r2SCAN-D4//ωB97X-D3(BJ) predicts that the oxidative addition NiCl2(g) + H2S(g) → NiH(SH)Cl2(g) (remark: the same calculation in ωB97M-V missed its lab check on transition metals' reaction enthalpies; spin-contaminated; a species has a lower, rearranged form) has a reaction enthalpy at 298 K of 126.7 kJ/mol.
PW6B95-D3(BJ)//ωB97X-D3(BJ) predicts that the protolytic cleavage of a ligand from RhF6 by CH3CH(CH3)OH yielding Rh(CH3CH(CH3)O)F5 and HF in the gas phase (remark: the same calculation in ωB97M-V missed its lab check on transition metals' reaction enthalpies; spin-contaminated; a ground state's spin is unsure; a species has a lower, rearranged form) has a reaction enthalpy at 298 K of -136.0 kJ/mol.
PW6B95-D3(BJ)//ωB97X-D3(BJ) gives the reaction of SiCl4 with CH3CH2OH to form SiCl3OCH2CH3 and HCl in the gas phase a reaction enthalpy at 298 K of -29.8 kJ/mol.
r2SCAN-D4//ωB97X-D3(BJ) predicts that the gas-phase protolysis AlH2(C2H5) + H2 → AlH3 + C2H6 has a reaction enthalpy at 298 K of -18.5 kJ/mol.
ωB97M-V//ωB97X-D3(BJ) predicts that the homogeneous gas reaction RhH(CO)4 + SiHCl → Rh(SiH2Cl)(CO)4 (bond insertion) (remark: this method missed its lab check on transition metals' reaction enthalpies) has a reaction enthalpy at 298 K of -229.3 kJ/mol, a Gibbs energy of reaction at 100 °C and 1 bar of -164.8 kJ/mol, a Gibbs energy of reaction at 200 °C and 1 bar of -146.8 kJ/mol, a Gibbs energy of reaction at 300 °C and 1 bar of -128.7 kJ/mol and a Gibbs energy of reaction at 400 °C and 1 bar of -110.8 kJ/mol.
r2SCAN-D4//ωB97X-D3(BJ) gives the reaction of WO2(OH)Cl with H2O to form WO2(OH)2 and HCl in the gas phase (remark: the same calculation in ωB97M-V missed its lab check on transition metals' reaction enthalpies) a reaction enthalpy at 298 K of 18.2 kJ/mol.
r2SCAN-D4//ωB97X-D3(BJ) gives the gas-phase ligand exchange Sc(Me-amd)Cp2 + SiH3N(CH3)2 → Sc(N(CH3)2)Cp2 + SiH3N(C(CH3)(NCH3))(CH3) (Me-amd: N,N'-dimethylacetamidinate) (remark: not checked against measurements) a reaction enthalpy at 298 K of 109.1 kJ/mol.
ωB97M-V//ωB97X-D3(BJ) predicts that the gas-phase ligand exchange AlF3 + SiCl(CH3)3 → AlClF2 + SiF(CH3)3 (remark: not checked against measurements) has a reaction enthalpy at 298 K of -17.2 kJ/mol, a Gibbs energy of reaction at 100 °C and 1 bar of -21.5 kJ/mol, a Gibbs energy of reaction at 200 °C and 1 bar of -22.5 kJ/mol, a Gibbs energy of reaction at 300 °C and 1 bar of -23.6 kJ/mol and a Gibbs energy of reaction at 400 °C and 1 bar of -24.7 kJ/mol.
r2SCAN-D4//ωB97X-D3(BJ) gives the reaction of SiHI(CH3)2 with HI to form SiHI2CH3 and CH4 in the gas phase a reaction enthalpy at 298 K of -78.5 kJ/mol.
PW6B95-D3(BJ)//ωB97X-D3(BJ) predicts that WO2Cl2 + SiH(CH3)3 → WH(O)2Cl + SiCl(CH3)3 (gas-phase ligand exchange) (remark: not checked against measurements) has a reaction enthalpy at 298 K of 16.6 kJ/mol.
PBE0-D3(BJ)//ωB97X-D3(BJ) predicts that the gas-phase protolysis SnHCl3 + H2 → SnH2Cl2 + HCl has a reaction enthalpy at 298 K of 64.7 kJ/mol.
PW6B95-D3(BJ)//ωB97X-D3(BJ) predicts that the silylation channel of the gas-phase HfI4 + SiHCl3 reaction leading to Hf(SiCl3)I3 + HI (remark: not checked against measurements; an atom bridges the metal and another atom in the product) has a reaction enthalpy at 298 K of 169.1 kJ/mol.
PW6B95-D3(BJ)//ωB97X-D3(BJ) gives the gas-phase protolysis Ta(CH3)2Cl3 + HCl → Ta(CH3)Cl4 + CH4 (remark: the same calculation in ωB97M-V missed its lab check on transition metals' reaction enthalpies) a reaction enthalpy at 298 K of -146.3 kJ/mol.
ωB97M-V//ωB97X-D3(BJ) gives the gas-phase oxygen transfer Ir(EtCp)(CO) + N2O → IrO(EtCp)(CO) + N2 (remark: this method missed its lab check on transition metals' reaction enthalpies; strong spin-orbit coupling is left out) a reaction enthalpy at 298 K of -247.7 kJ/mol, a Gibbs energy of reaction at 100 °C and 1 bar of -238.7 kJ/mol, a Gibbs energy of reaction at 200 °C and 1 bar of -236.5 kJ/mol, a Gibbs energy of reaction at 300 °C and 1 bar of -234.4 kJ/mol and a Gibbs energy of reaction at 400 °C and 1 bar of -232.3 kJ/mol.
r2SCAN-D4//ωB97X-D3(BJ) gives the gas-phase protolysis W((CH3)3CN)2(N(CH3)2)2 + HCOOH → W((CH3)3CN)2(N(CH3)2)(HCOO) + HN(CH3)2 (remark: the same calculation in ωB97M-V missed its lab check on transition metals' reaction enthalpies) a reaction enthalpy at 298 K of -39.6 kJ/mol.
PW6B95-D3(BJ)//ωB97X-D3(BJ) predicts that the gas-phase protonolysis VOCl3 + CH3CH(CH3)OH → VO(CH3CH(CH3)O)Cl2 + HCl (remark: the same calculation in ωB97M-V missed its lab check on transition metals' reaction enthalpies) has a reaction enthalpy at 298 K of -26.5 kJ/mol.
CCSD(T)//ωB97X-D3(BJ) gives the gas-phase oxidative addition Ir(C2H4)Cp + Cl2 → Ir(C2H4)CpCl2 (remark: the same calculation in ωB97M-V missed its lab check on transition metals' reaction enthalpies) a reaction enthalpy at 298 K of -365.9 kJ/mol.
r2SCAN-D4//ωB97X-D3(BJ) gives the gas-phase reaction CoCp(CO)2 + Si(OCH3)(OSiH3)3 → Co(CH3O)(CO)2 + Si(OSiH3)3(cyclo[CHCHCHCHCH]) (second reactant: a molecular model of a methoxy group; surface modeled: silica) (remark: not checked against measurements) a reaction enthalpy at 298 K of 259.8 kJ/mol.
PBE0-D3(BJ)//ωB97X-D3(BJ) predicts that the gas-phase ligand transfer BH(CH3)2 + BH3 → BH2CH3 + BH2CH3 (remark: not checked against measurements) has a reaction enthalpy at 298 K of -1.5 kJ/mol.
CCSD(T)//ωB97X-D3(BJ) predicts that Al(CH3CH(CH3)O)(CH3)Cl + HCl → Al(CH3CH(CH3)O)Cl2 + CH4 (gas phase) has a reaction enthalpy at 298 K of -144.8 kJ/mol.
PBE0-D3(BJ)//ωB97X-D3(BJ) gives the gas-phase protolysis WF6 + HBr → WBrF5 + HF (remark: the same calculation in ωB97M-V missed its lab check on transition metals' reaction enthalpies) a reaction enthalpy at 298 K of 37.3 kJ/mol.
ωB97M-V//ωB97X-D3(BJ) predicts that the gas-phase ligand exchange Pt(acac)2 + BCl3 → Pt(acac)Cl + BCl2OC(CH3)(CHC(CH3)(O)) (acac: acetylacetonate) (remark: not checked against measurements) has a reaction enthalpy at 298 K of 8.5 kJ/mol, a Gibbs energy of reaction at 100 °C and 1 bar of -10.7 kJ/mol, a Gibbs energy of reaction at 200 °C and 1 bar of -15.9 kJ/mol, a Gibbs energy of reaction at 300 °C and 1 bar of -21.1 kJ/mol and a Gibbs energy of reaction at 400 °C and 1 bar of -26.3 kJ/mol.
PW6B95-D3(BJ)//ωB97X-D3(BJ) predicts that the reaction of MoOCl4 with PH3 to form MoO(PH2)Cl3 and HCl in the gas phase (remark: the same calculation in ωB97M-V missed its lab check on transition metals' reaction enthalpies) has a reaction enthalpy at 298 K of 28.4 kJ/mol.
PW6B95-D3(BJ)//ωB97X-D3(BJ) predicts that the oxidative addition Ni(CO)3(g) + SiHCl3(g) → NiH(SiCl3)(CO)3(g) (remark: the same calculation in ωB97M-V missed its lab check on transition metals' reaction enthalpies; the bond is only partly broken in the product) has a reaction enthalpy at 298 K of -18.5 kJ/mol.